First-principles data

Compound & Space group & System & Method & Remark & Result \\
\hline
RaSrCdSb$_2$ & Cmc2$_1$ & - & DD-r2SCANH+SOC & - & calculated widest gap in the density of states around E$_F$ 0.994 eV; calculated energy gap between occupied and unoccupied states 0.994 eV \\
InGa$_4$As$_2$Sb$_3$ & I-4m2 & (100)-oriented surface, t$_{film}$ = 8.5 Å & r2SCAN & - & ⟨d$_{NN}$⟩ 2.552 Å; slab thickness between the outermost nuclei 7.302 Å; shortest nearest-neighbor distance 2.426 Å \\
monoclinic aluminium niobate & C2/m & tin at the niobium position, 25% Sn doping & WC & - & total spin magnetic moment of the cell 1 μ_B; largest local spin magnetic moment μ$_{spin}$ 0.411 μ_B \\
FeCo$_4$ & I4/m & (101)-oriented surface, t$_{film}$ = 7.6 Å & r2SCAN+rVV10 & - & magnetization M 2.13 μB/atom \\
Ti$_3$MnCo$_4$ & Im-3m & - & PET-OMat-S (machine-learned potential) & - & B$_0$ 150 GPa \\
Cu10Sn3 & P63/m & - & HISS & - & density of states N(E) averaged over approximately E$_F$ ± 0.4 eV 0.164 states/eV per atom \\
MgZn$_2$S$_2$Se & Imm2 & antimony at the magnesium position, substituted fraction x = 1/9 & r2SCAN+rVV10 & - & total spin magnetic moment of the cell 1 μ_B; largest local spin magnetic moment μ$_{spin}$ 0.276 μ_B \\
Ti3AlC & C2/m & Sb substituting for Ti, 1 in 21 & PBEsol & - & energy of substitution 3.78 eV \\
Ta$_3$Nb$_4$Rh & - & film, in (110) orientation,, t ≈ 9 Å, outermost Nb atoms replaced with V & r2SCAN & - & magnetization M 0.57 μB/atom \\
Rb4Au2O & C2/m & (010) surface, 10.8 Å film & HSE06 & - & ⟨d$_{NN}$⟩ 2.744 Å; slab thickness between the outermost nuclei 9.883 Å; shortest nearest-neighbor distance 2.474 Å \\
PtCu$_2$ & P-3m1 & (10-10)-oriented surface, t$_{film}$ = 6.9 Å & PBEsol & - & density of states N(E) averaged over approximately E$_F$ ± 0.2 eV 0.591 states/eV per atom \\
PbFe$_2$SnO$_6$ & Pmn2$_1$ & (010)-oriented surface, t$_{film}$ = 11.0 Å & PBEsol & not the ground state & ⟨d$_{NN}$⟩ 1.969 Å; slab thickness between the outermost nuclei 9.643 Å; shortest nearest-neighbor distance 1.838 Å \\
K$_4$MgCdSn$_2$ & P-6m2 & (11-20)-oriented surface, t$_{film}$ = 13.0 Å & r2SCAN & - & VBM depth below vacuum 2.89 eV \\
half-Heusler ScNiBi & F-43m & (110)-oriented surface, t$_{film}$ = 10.9 Å & HLE16 & doubtful: the gap is so narrow that the bands may be crossed or inverted & calculated lowest direct band-gap energy E$_{dir}$ 0.060 eV \\
Li$_2$HgBr$_4$ & I-42m & neutral antisite lithium on the mercury sublattice, 35-atom supercell & r2SCAN & - & average outward displacement of the defect's nearest neighbors -0.153 Å; maximum atomic displacement in the host lattice 0.224 Å \\
SnSeS & - & two-dimensional structure & PBEsol & - & VBM depth below vacuum 6.13 eV \\
In$_2$PSb & Pm & lead at the indium position (site 4 of 6), substituted fraction x = 1/12 & PET-OMAD-S (machine-learned potential) & - & energy of substitution 1.02 eV \\
TiVCrMn & F-43m & (110)-oriented surface, t$_{film}$ = 6.2 Å & LDA & doubtful & vacuum work function 4.77 eV \\
Sr$_2$Pd$_3$P$_3$ & Immm & - & r2SCAN+SOC & - & density of states N(E) averaged over approximately E$_F$ ± 0.4 eV 0.338 states/eV per atom \\
Nb$_2$CoAl$_3$ & P6$_3$/mmc & (10-10)-oriented surface, t$_{film}$ = 4.4 Å & PBEsol & - & surface energy γ 2.22 J/m² \\
CaCl2-type platinum(IV) oxide & - & (001)-oriented surface, t$_{film}$ = 4.7 Å & SevenNet-0 (machine-learned potential) & - & surface energy γ 1.68 J/m² \\
Ba$_2$SrCaS$_4$ & P2/m & - & PBEsol & - & calculated widest gap in the density of states around E$_F$ 1.984 eV; calculated energy gap between occupied and unoccupied states 1.984 eV \\
Hf$_6$PdRhCo$_2$Cu$_2$Al$_6$ & P-6 & - & MACE-MPA-0 (machine-learned potential) & - & θ$_D$^el 318.2 K \\
Ba$_2$AgGa$_4$Ge$_3$ & P-4m2 & neutral gallium self-interstitial, 30-atom supercell & LDA & - & density of states N(E) averaged over approximately E$_F$ ± 0.4 eV 0.343 states/eV per atom \\
La2PbI2 & P-3m1 & neutral Pb-on-La antisite, 35-atom cell, from the pure elements & r2SCAN+D3(BJ) & - & formation energy 2.59 eV \\
Sc$_6$P$_2$As$_3$Sb & P-1 & - & r2SCAN & - & length of lattice vector a 3.876 Å; unit-cell parameter b 7.794 Å; unit-cell edge length c 8.673 Å \\
Te$_3$As$_4$ & C2/m & neutral arsenic vacancy (site 3 of 4), 42-atom supercell & rev-vdW-DF2 & - & density of states N(E) averaged over approximately E$_F$ ± 0.4 eV 0.292 states/eV per atom \\
CdSnZn$_2$Te$_4$ & C2/m & (100)-oriented surface, t$_{film}$ = 6.8 Å & r2SCAN & - & vacuum work function 4.72 eV \\
RuPdGeSi & Pmn2$_1$ & lead at the silicon position, substituted fraction x = 1/8 & mBEEF & - & calculated energy gap between occupied and unoccupied states 0.000 eV \\
Rh5Ni2 & I4/mmm & neutral Ni-on-Rh antisite (site 3 of 3), 35-atom cell, Rh-rich & r2SCAN+rVV10 & doubtful: it includes the strain energy of another functional's geometry & formation energy 0.03 eV \\
YbNi2Si2 & Fmmm & - & AM05 & - & density of states N(E) averaged over approximately E$_F$ ± 0.4 eV 0.616 states/eV per atom \\
AgAt & F-43m & (110) surface, 11.7 Å film & r2SCAN+D3(BJ) & doubtful: the cells may differ in a second way, such as a distortion that only some of them made, so their differences needn't come from the stated change & VBM depth below vacuum 5.79 eV \\